Simulation summary

crystal & space group & case & functional & remark & result \\
\hline
amorphous mixed oxide of indium, gallium and zinc in the atomic proportions 1:3:6 & - & O atom (bonded to 3 Zn at 1.83 to 1.96 Å), defect-free, quenched sample 1 & HSE06 on r2SCAN geometries & such values missed their lab check; a learned potential made the glass & ¹⁷O NMR quadrupolar coupling parameter C_Q 4.56 MHz \\
amorphous Ga2O3 & - & O atom (bonded to 3 Ga at 1.85 to 1.97 Å), defect-free, quenched sample 4 & LAK on r2SCAN geometries & such values missed their lab check; a learned potential made the glass & ¹⁷O NMR quadrupolar coupling parameter C_Q 4.05 MHz \\
amorphous gallium-zinc oxide (1:1 Ga:Zn) & - & O atom (bonded to 1 Ga and 2 Zn; 2.96 Å from the defect) at an O vacancy holding one H (charge +1; as H on metal; the missing O was bonded to 2 Ga and 2 Zn; nearest metals Zn at 1.8 Å, Zn at 2.0 Å, Ga at 2.5 Å, Zn at 3.0 Å and Ga at 3.0 Å) & LAK on r2SCAN geometries & such values missed their lab check; a learned potential made the glass & ¹⁷O NMR quadrupolar coupling parameter C_Q 4.60 MHz \\
Pd2Al & Pnma & r2SCAN structure, axes b < a < c & PBEsol + Boltzmann transport with a constant mean free path & the same calculation in r2SCAN missed its lab check; the mean Hall coefficient's sign depends on the scattering that is assumed & normal Hall coefficient at 295 K (low field along a, negative for n-type conduction) 0.778 ×10⁻¹⁰ m³/C; ordinary Hall coefficient for B ∥ b and ω_cτ ≪ 1 at 295 K (R_H < 0 for electrons) -1.18 ×10⁻¹⁰ m³/C; low-field ordinary Hall coefficient R_H at 295 K for B ∥ c -0.136 ×10⁻¹⁰ m³/C; ordinary ⟨R_H⟩ (295 K, B → 0, orientation average) -0.180 ×10⁻¹⁰ m³/C \\